{"compound": "monoclinic HfO2", "space_group": "#14", "system": "H–Al defect pair (H_i–Al_Hf), charge -1, spin 1/2, about C1 symmetry, nucleus: Hf with 7 O at 2.07 to 2.23 Å, 3.26 Å from the atom with the most spin", "method": "HSE06", "remark": "hardly checked against measurements for such a metal; this charge is never the stable one; the orbital term is left out, and may be large; the isotropic part lacks core polarization", "¹⁷⁷Hf A-tensor eigenvalue of smallest magnitude [MHz]": -7.45, "¹⁷⁷Hf HFC principal value A_ii (second largest in magnitude) [MHz]": -21.8, "hafnium-177 hyperfine interaction tensor eigenvalue farthest from zero [MHz]": -23.4}